{"compound": "LiNa₂BN₂", "space_group": "I4/mmm", "method": "GGA-PBEsol", "lowest zone-center optical phonon frequency (negative if imaginary) [1/cm]": -176.5, "⟨ε_∞⟩": 3.503, "isotropically averaged refractive index n(λ → ∞)": 1.871}
{"compound": "HfCoGe₂Si₂", "space_group": "R3m", "method": "r²SCAN", "ρλ along the c-axis [10⁻¹⁶ Ω m²]": 16.05}
{"compound": "hP12-tungsten diboride", "method": "HSE", "mean density of states in a window of roughly ±0.4 eV centred on E_F [states/eV per atom]": 0.224}
{"compound": "orthorhombic zinc silicon nitride", "system": "+1% biaxial strain in the (001) plane", "method": "r2SCAN+D3(BJ)", "static dielectric constant ε_0": 9.4}
{"compound": "Zn₂CdHgS₃Se", "space_group": "Amm2", "system": "+0.75% biaxial strain in the (100) plane", "method": "PET-OMat-S (machine-learned potential)", "remark": "without LO-TO splitting", "ω_max(Γ) [1/cm]": 279}
{"compound": "titanium zinc carbide (Ti₆Zn₂C)", "space_group": "P4/mmm", "method": "PET-MAD-S 1.6 (machine-learned potential)", "remark": "without LO-TO splitting", "ω_max(Γ) [1/cm]": 703}
{"compound": "half-Heusler lithium zinc arsenide", "space_group": "F4̄3m", "system": "at 6 GPa", "method": "HSE", "calculated smallest direct gap [eV]": 2.099, "measured": "LiZnAs (F-43m) at ambient pressure: band gap = 1.51 eV"}
{"compound": "AuAlSeTe", "space_group": "I212121", "method": "DD-r2SCANH", "calculated smallest direct gap [eV]": 1.302}